Calculated properties

rhombohedral Sr2PBr in R-3m by r²SCAN+rVV10 → net spin moment 0.00 μ_B/atom
tetragonal Li2IBr in P4/nmm by r²SCAN+D4 → net spin moment 0.00 μ_B/atom
Na2CuNbS4 in P-42m by r2SCAN → net spin moment 0.00 μ_B/atom
tetragonal cadmium beryllium telluride (CdBeTe2) in I-42d by vdW-DF3-opt2 → net spin moment 0.00 μ_B/atom
orthorhombic InAgSiTe4 in Cmcm by r²SCAN+rVV10 → net spin moment 0.00 μ_B/atom
rhombohedral SnCaP2Se6 in R3 by r2SCAN → net spin moment 0.00 μ_B/atom
tetragonal AuI2Cl in P-42_1m by r²SCAN+rVV10 → net spin moment 0.00 μ_B/atom
cubic rubidium zirconium bromide (Rb2ZrBr6) in Fm-3m by r²SCAN+rVV10 → net spin moment 0.00 μ_B/atom